First-principles data

bcc Au, Ni substitutional, x_Ni = 3.12% by DFT-r2SCAN => lattice parameter a 3.266 Å, ⟨d_NN⟩ (dopant site, 8-fold coordination) 2.720 Å, change in average atomic volume -0.772 %
orthorhombic Sc-Co-Ag compound Sc₃CoAg₂(0 1 0) [Cmmm], film 6.8 angstroms in thickness by HSE12s => E_vac − E_F 3.33 eV
tetragonal magnesium copper tin telluride MgCu₂SnTe₄ [P4̄2m], Sb-for-Te substitution, 1 out of 16 by DFT-r2SCAN => substitution energy E_sub 1.15 eV
rhombohedral ordered In₀.₄Al₀.₆P₀.₆Sb₀.₄ [R3m] by PET-OMAD-S (machine-learned potential) (remark: without LO-TO splitting) => highest Γ-point phonon frequency 418 1/cm